DFT results

O vacancy near the o-Hf0.5Zr0.5O2(100)/a-Al2O3 interface, 0.0 Å into the amorphous Al2O3 from interface 1, at a site bonded to 2 Al + 1 Hf + 1 Zr, Fermi level at the VBM of orthorhombic Hf0.5Zr0.5O2, against O2 molecules by HISS (remark: one site in one model; a lower structure may be missing; not checked against measurements) => formation energy for a defect charge of +2 -3.40 eV
the aqueous cleavage of the Si-O bond of Si(CH3)3-OSi(OH)3 (a cluster model of a silylated oxide or low-k film) by acid hydrolysis with H3O⁺, 3 further explicit waters, etchant at 1 mol/L, direct path with no adduct by LC-ωPBE-D3(BJ)/SMD//B3LYP-D4 (remark: this method missed its lab check; probably too high, as the hydronium must stay beside the bond) => ΔG(separated reactants → reactant complex) at 25 °C 25.7 kJ mol⁻¹, Gibbs energy of the transition state relative to the separated reactants (Si-O forms, Si-O breaks and H transfer, 25 °C) 99.1 kJ/mol, free energy of the product complex with respect to the isolated reactants at 25 °C 47.0 kJ mol⁻¹
zinc blende AlN co-doped with 4.17% Zn and 2.08% Ta on the cation sites, unstressed, disorder represented by a single Al45Zn2TaN48 quasirandom cell by LDA (remark: not checked against measurements) => a lattice parameter 4.360 Å
O interstitial in low-density amorphous InGaZnO4 (5.24 g/cm³), site of a peroxide dumbbell at defect charge 0, one O lying 2.11 Å from Zn and 2.21 Å from In, its partner 1.90 Å from Ga and 2.25 Å from In by HSE06 (remark: a learned potential made the glass; not checked against measurements, and a related check on crystals missed; a single hole may be bound too weakly; one site in one model) => trap depth Ec − Et (0/−) 0.77 eV, trap depth Ec − Et (−/2−) 1.17 eV, trap level Et − Ev (0/−) 1.59 eV, trap level Et − Ev (−/2−) 1.19 eV
the reactant complex of the gas-phase reaction Si(OCH3)3(CH2CH2CH3) + Si(OH)3(Si(OH)3) → Si(OCH3)2(Si(OH)3)(CH2CH2CH3) + Si(OH)3(OCH3), singlet; second reactant: a molecular model of an oxygen vacancy, which is an Si-Si bond; surface modeled: silica by ωB97X-D3(BJ) => distance between the Si and O atoms that become bonded in the reaction 3.73 Å, MBO of the Si–O bond that forms in the reaction 0.00
Ga dangling bond (backed by three N) with added OH near the interface of SiO2 on the polar faces of GaN, d = 0.7 Å into GaN, interface 1: Ga-polar GaN(0001)/SiO2 by HISS (remark: one site in one model; the site was built around H, so may be tight; a lower structure may be missing; the passivant also bonds to other atoms; not checked against measurements) => binding energy with respect to a gas-phase OH radical, positive when bound, with charge q = 0 before and after 4.66 eV, binding energy (positive if bound) relative to a free OH radical (Fermi level at the CBM of GaN) 4.66 eV
Cu substituting for Al at the metastable form of the coincidence interface of Al-terminated θ-CuAl2(001) with Ta-terminated WC-type TaN(0001), 3:15 surface-cell coincidence at 15° rotation, TaN strained by 0.1% and -3.7%, one antisite atom per 1.08 nm² by RPBE (remark: the same calculation in r2SCAN missed its lab check; an idealized interface, with no sites tried inside the TaN; the clean interface may be only metastable; the conductor would break within itself first; the fracture surfaces are metastable) => change in work of separation per antisite atom from the Rice–Wang model, antisite on the TaN fracture surface, negative for embrittlement -0.99 eV
hydroxylated (010) face of beta-Ga2O3, bearing 5.8 terminal and 5.8 bridging OH per square nanometer, onto which 0.7 HF per square nanometer have been adsorbed, in-plane supercell area: 1.37 nm2 by RPBE//r2SCAN+rVV10 => surface-modification-induced change in vacuum level relative to the electrostatic potential at the slab center 0.22 eV
Al(111)/w-AlN(0001)/Al(111) capacitor in short circuit, 8-cation-layer film, fcc Al electrodes strained to the film's lattice, monodomain, sharp interfaces by HSE06 band edges on the r2SCAN+rVV10 line-up (remark: this method missed its lab check; an electrode reconstructed) => φBn at the interface where P points from the electrode into the film 2.35 eV, Schottky barrier for electrons ΦBn (P toward the contact) 2.44 eV, hole injection barrier at the electrode from which the polarization points away 3.33 eV, Schottky barrier for holes ΦBp (P toward the contact) 3.23 eV
AlMe2Cl adsorbed on hydroxylated monoclinic HfO2(-111), with 2.3 terminal OH and 2.3 bridging OH per nm², molecular adsorption, coverage 0.76 nm⁻² by r2SCAN+rVV10 => E_def(surface) 1.06 eV, energy cost of distorting the adsorbate from its free geometry to its adsorbed geometry 0.76 eV, interaction energy of the strained adsorbate and surface in the distortion/interaction analysis -4.27 eV, change in nonlocal dispersion energy on adsorption -0.41 eV
a free-standing (100) film of 6 cation layers cut from antipolar orthorhombic (Pbca) ZrO2, indexed on a 10.1 × 5.3 × 5.1 Å cell, with 1 × (O replaced by NH) on each face per 27 Å² cell by HSE06 on r2SCAN+rVV10 geometries (remark: not checked against measurements; sensitive to the arrangement of H; the k-mesh can miss a band edge) => ionisation energy (mean of both faces) 6.25 eV, EA (average of both surfaces) 2.46 eV, calculated E_gap (counting any surface states) 3.78 eV
the aqueous cleavage of the Si-O bond of Si(OH)3-OGa(OH)2(H2O) (a cluster model of a silicate of Ga) by HF, 3 further explicit waters, etchant at 1 mol/L, associative path by ωB97M-V/C-PCM//B3LYP-D4 (remark: this method missed its lab check; includes the metal's uptake of water; the metal may hold too few waters; forms with a further bridge, which can be much lower, were left out) => ΔG(separated reactants → reactant complex) at 25 °C -1.5 kJ mol⁻¹, free energy of the Si–F bond-forming transition state TS1 relative to the isolated reactants at 25 °C 25.7 kJ mol⁻¹, Gibbs free energy of the first intermediate (adduct) relative to the separated reactants at 25 °C 22.6 kJ mol⁻¹, Gibbs energy ΔG at 25 °C of transition state 2 (2 hydrogen transfers) referenced to infinitely separated reactants 44.2 kJ mol⁻¹, ΔG(separated reactants → adduct Int2) at 25 °C -4.5 kJ mol⁻¹, TS3 free energy vs. free reactants (Si-O bond rupture, 25 °C) 9.7 kJ mol⁻¹
atomic H adsorbed on bare β-Si3N4(10-10), coverage 0.76 per nm² by HSE06-D3//r2SCAN+rVV10 (remark: not checked against measurements) => Ead (negative values indicate attraction to the surface) -3.43 eV, adsorption energy using one-half the total energy of free H2 as the zero -1.17 eV
clean (110) facet of W, (cyclopentadienyl)tris(dimethylamido)hafnium adsorbed on a full inhibitor layer of butanethiol (bound by BuSH → C4H9* + S* + ½ H2; 2.7 per nm²), less one molecule per cell,, 1.48 nm² periodic slab model by optB88-vdW//r2SCAN+rVV10 (remark: not checked against measurements) => molecular E_ads, negative for exothermic adsorption -1.28 eV
antipolar orthorhombic (Pbca) ZrO2 with In on 3.12% of the cation sites and Ta on 3.12% of the cation sites, stress-free, one quasi-random Zr30InTaO64 cell by r2SCAN+rVV10 => cell volume normalised by the number of cation sites 33.58 Å3
product complex for the gas-phase ligand-exchange reaction WF6 + AlCl3 → WClF5 + AlCl2F, total electron spin 0 by ωB97X-D3(BJ) => distance between the Al and F atoms that become bonded in the reaction 1.77 Å, MBO of the Al–F bond that forms in the reaction 0.68
CaF2 in Fm-3m, C1 fluorite lattice, fully relaxed shear along [110] on the (001) plane by r2SCAN (remark: this method missed its lab check; in r2SCAN an instability sets in before the peak) => ideal shear strength τ_max (first peak of true stress vs. strain) 6.32 GPa, normalized ideal shear strength τ_max/G 0.179
H-terminated Si(110) except at the reaction site, reaction SiH2CH3* → SiH* + CH4(g) (elimination from an adsorbed fragment; the group's CH3 leaves with one of its own H atoms) at two bonded surface atoms (Ge-SiH2CH3 and Ge-H), 1.25 nm² simulation cell by RPBE//r2SCAN+rVV10 (remark: not checked against measurements) => ΔE‡ (from the start of the path) 2.62 eV, reverse barrier from the adsorbed products 1.13 eV
MoO2Cl2* → MoOCl2* + O* on Mo(110) precovered with 8.0 Cl/nm², periodic surface cell of 1.12 square nanometres by r2SCAN+rVV10//rev-vdW-DF2 (remark: the same calculation in rev-vdW-DF2 missed its lab check on clean surfaces' barriers; the layer rearranges into a higher form than its reference, and a lower one may exist; the saddle has no imaginary mode on a rigid slab) => transition-state energy relative to the adsorbed reactant 0.93 eV
methylated amorphous SiO2 (a model of SiOCH), with 2.8 Si-CH3 and 1.4 OH per nm², reaction O-[C4H12NSi]* + Ru(EtCp)(NC4H4) → O-Ru(NC4H4)* + [C4H12NSi]EtCp (Ru(EtCp)(NC4H4) = (ethylcyclopentadienyl)(pyrrolyl)ruthenium) at a full inhibitor layer of bis(dimethylamino)dimethylsilane (bound by SiMe2(NMe2)2 + H* → SiC4H12N* + C2H7N; 0.7 per nm²), 1.45 nm² cell by rev-vdW-DF2//r2SCAN+rVV10 (remark: not checked against measurements; one patch of a glass that a learned potential made; the slab may have a lower form) => ΔEr for forming the adsorbed products from the non-interacting reactants 2.61 eV, reaction energy including product desorption, relative to the separated reactants 3.67 eV
gaseous ScCp2(SiMe3) by PBE0-D3(BJ) => shortest center-to-ligand Sc-C distance 2.445 Å, longest scandium-carbon distance from centre to ligand 2.463 Å, d(Sc-Si), centre to ligand 2.746 Å, intrinsic atomic orbital charge on the central Sc 1.19 e, Bader charge of the central Sc atom 1.73 e
[Ta(C7H5O2)(OH)4(H2O)](aq), distorted octahedral, singlet, ligand bound by 1 carboxyl O; ligand, in any protonation state: benzoate by ωB97M-V/SMD//B3LYP-D4 with no outer waters => IAO partial charge of Ta 1.99 e, intrinsic atomic orbital charge on the benzoate ligand -0.55 e, IAO group charge averaged over the hydroxide ligands -0.39 e, total IAO partial charge of the H₂O ligand 0.10 e, net atomic charge of the most positive H from IAO population analysis 0.430 e
excess carbon atom in a-TiSi, in one cell, at the most stable site, with nearby atoms Si 1.88, Ti 2.04, Ti 2.12, Ti 2.14, Ti 2.20, Ti 2.35 Å away by r2SCAN (remark: a learned potential made the glass) => partial charge on carbon from Bader analysis -2.18 e, partial atomic volume Ω_C (rough estimate) 5.2 Å3, maximum atomic displacement in the host (occurring for Ti) 0.27 Å
N_O in amorphous In-Ga-Zn-O (In:Ga:Zn = 1:1:4), charge +1, as N bonded to an O, with O bonded to In at 2.19 Å, In at 2.27 Å, Zn at 2.44 Å, and N bonded to Ga at 1.93 Å, Zn at 1.97 Å, Zn at 2.06 Å by r2SCAN (remark: a learned potential made the glass; the holes would rather be in the valence band) => R_O-N 1.545 Å, highest harmonic LVM wavenumber of the defect in a rigid host 727 1/cm, Bader effective charge of that O -0.90 e, Bader effective charge of that N -0.91 e
dissociative electron capture by gaseous GaH(NH2)2 to give Ga(NH2)2 + H⁻ by PBE0-D3(BJ)//ωB97X-D3(BJ) (remark: not checked against measurements) => thermochemical threshold at 0 K 2.82 eV
CF3COOH adsorbed on the bare (111) facet of Cu, molecular adsorption, coverage 1.14 nm⁻² by r2SCAN+rVV10 => total Bader charge summed over the adsorbate atoms, net of nuclear charge -0.08 e, change in work function on adsorption (ΔΦ) -0.03 eV
reaction Ru(cyclo[C(CH2CH3)CCHCHCH])(dmpd)* → Ru(dmpd)* + cyclo[C(CH2CH3)CCHCHCH]* on Ru(10-15), dmpd: 2,4-dimethylpentadienyl by harmonic transition-state theory on r2SCAN+rVV10//rev-vdW-DF2 (remark: the same calculation in rev-vdW-DF2 missed its lab check on barriers) => log10(kf/s⁻¹) at 200 °C 1.9, log10(kf/s⁻¹) at 300 °C 3.9, log10(kf/s⁻¹) at 400 °C 5.4, log10 of the reverse rate constant in s⁻¹ at 300 °C, per site at unit coverages -1.9
gas-phase reaction ZnCl(NiPr2) → ZnHCl + iPrN=CMe2 by ωB97M-V//PBE0-D3(BJ) (remark: not checked against measurements) => one-step activation enthalpy at 298 K 165.7 kJ mol⁻¹, ΔG^‡ for one step at 298 K, 1 bar 170 kJ mol⁻¹, ΔG^‡ for one step at 500 K, 1 bar 171 kJ mol⁻¹, ΔG^‡ for one step at 700 K, 1 bar 172 kJ mol⁻¹
SiO2/Si(001), Si dangling bond (backed by three Si, a model of the Pb1 centre) near the interface, 0.7 Å from interface 2 on the Si side by HSE06 (remark: one site in one model) => total spin magnetic moment (q = -1) 0.00 μB, minimum bond length at the Si atom (Si–Si bond), charge state -1 2.352 Å, IAO charge of the Si atom, charge state -1 -0.40 e
splitting of the silicon model compound SiH(OH)2-SiH3 at the Si-Si bond by the F⁻ anion in water, associative attack at 1 molar etchant, with 3 more water molecules included explicitly by LC-ωPBE-D3(BJ)/SMD//B3LYP-D4 (remark: this method missed its lab check) => ΔG(separated reactants → reactant complex) at 25 °C 19.5 kJ mol⁻¹, free energy of the Si–F bond-forming transition state TS1 relative to the isolated reactants at 25 °C 44.4 kJ mol⁻¹, G(adduct intermediate) − G(separated reactants) at 25 °C 36.3 kJ mol⁻¹, G_rel(TS2) for Si-Si scission and H transfer (T = 25 °C, isolated reactants = 0) 68.0 kJ mol⁻¹, free energy of the product complex with respect to the isolated reactants at 25 °C -72.3 kJ mol⁻¹
amorphous In-Ga oxide (In:Ga = 3:1), Ga atom (with a share of the trapped electrons; neighbours O at 1.85, 1.89 and 1.90 Å; nearest metal In at 2.50 Å; 2.46 Å from the defect) at interstitial H (charge -1; as a hydroxyl; nearest metals Ga at 2.5 Å, Ga at 2.5 Å, In at 2.5 Å, In at 2.6 Å and In at 2.7 Å) by LAK on r2SCAN geometries (remark: such values missed their lab check; a learned potential made the glass; metals trap two of the electrons, and in HSE06 such forms are almost never as stable as charge +1) => ⁷¹Ga quadrupolar coupling constant C_Q -20.7 MHz, EFG asymmetry parameter η 0.78
Cl/RuAl(110) with 4.0 Cl atoms nm⁻² adsorbed on the originally clean surface, reaction Cl(g) → Cl(surface), in-plane supercell area: 1.00 nm2 by r2SCAN+rVV10 (remark: this method missed its lab check; r2SCAN+rVV10's magnetism here may be an artefact) => mean differential reaction energy over the range from zero to this coverage -3.87 eV